beta-Si3N4 in P63/m, Ir on Si's site, net spin 2 μB at charge -1 and 1 μB at charge -2 by HISS (remark: the spin is unsure; such values missed their lab check) -> Franck–Condon relaxation energy in charge state -1 after a vertical transition from charge state -2 0.86 eV, Huang-Rhys parameter for charge state -1, from the relaxed geometry of charge state -2 34, ħΩ (charge -1, -1/-2 configuration coordinate) 20 meV, Franck–Condon relaxation energy in charge state -2 after a vertical transition from charge state -1 0.83 eV, Huang-Rhys parameter for charge state -2, from the relaxed geometry of charge state -1 27, ħΩ (charge -2, -1/-2 configuration coordinate) 25 meV
otherwise clean Si(001)-(2×1) surface, reaction BH* → B* + H* (decomposition of an adsorbed fragment; the group's H moves to a surface Si atom that is bonded to its site) bridging neighbouring atoms of two dimers in one row (Si and Si), 2.36 nm² supercell by transition-state theory on rev-vdW-DF2//r2SCAN+rVV10 (remark: r2SCAN+rVV10 missed its lab check on barriers; a higher saddle may lie on the way; a spin crossing wasn't calculated; a state with two lone dangling bonds may have a lower, spin-polarized form; its electronic state is in doubt; the surface rearranged as it relaxed) -> base-10 logarithm of the barrier-crossing rate constant in s⁻¹ at 400 °C 0.3, base-10 logarithm of the barrier-crossing rate constant in s⁻¹ at 600 °C 3.4, base-10 logarithm of the barrier-crossing rate constant in s⁻¹ at 800 °C 5.4, base-10 logarithm of the barrier-crossing rate constant in s⁻¹ at 1000 °C 6.7
SrGa2 in P6/mmm, No. 191, r²SCAN geometry by r2SCAN with spin–orbit coupling -> ballistic conductance per unit area across the (0001) plane 0.221 ×10¹⁵ S/m², ballistic conductance per unit area across the (10-10) plane 0.396 ×10¹⁵ S/m², ballistic conductance per unit area across the (11-20) plane 0.393 ×10¹⁵ S/m², ballistic conductance per unit area across the (10-11) plane 0.347 ×10¹⁵ S/m²
Σ3 (111)[1-10] symmetric tilt grain boundary of CsCl-structured NiAl with H in interstitial sites, 3.52 solutes per nm² of boundary by DFT (r2SCAN) -> minimum H-Ni distance 1.59 Å, Bader partial charge on the H solute -0.56 e, additional expansion perpendicular to the boundary plane vs. the clean boundary 0.09 Å